neutral complex [Hf(C2H4NO2)(OH)3(H2O)2] in water, distorted pentagonal bipyramidal, singlet, ligand bound by 1 O on N and 1 carbonyl O, protonated at amide N; ligand, in any protonation state: acetohydroxamate / ωB97M-V/SMD//B3LYP-D4 with no outer waters / Wiberg bond order from Hf to the ligand's O on N 0.48 / Wiberg bond order from Hf to the ligand's carbonyl O 0.38 / minimum Hf–OH Wiberg bond order 0.68 / largest Hf–hydroxide Wiberg bond order 0.79 / lowest Hf–OH2 Wiberg bond index 0.28 / max. WBI(Hf–OH2) 0.30